formula; space group; theory; shear elastic modulus [GPa]; Young's modulus [GPa]
rhombohedral VWMnFe3Al2; R3m; r²SCAN; 163; 403
GdYAl2O6; Pmn21; r²SCAN; 124; 309
monoclinic Sn9O14; P2/c; r2SCAN+rVV10; 46; 109
Mg4HfSn4GeF30; P-1; r²SCAN; 26; 54
hexagonal Ta5N6; P6_3/mcm; r²SCAN; 179; 449
tetragonal Cs2MgCl4; I4/mmm; r²SCAN; 9; 23
tetragonal CoFe4Se4; I4/m; r²SCAN; 28; 73
orthorhombic LiGaO2; Pnma; r2SCAN+rVV10; 100; 249
tetragonal Sr4LaAsSe4; P4_2/m; r2SCAN+rVV10; 33; 82
triclinic Ca6Y4CoNi15GaSi3; P-1; r²SCAN; 46; 119
trigonal Li4Ho3ScTe8; P3m1; r2SCAN+rVV10; 10; 27
monoclinic Mg3N6Te2; C2/m; r2SCAN+rVV10; 107; 256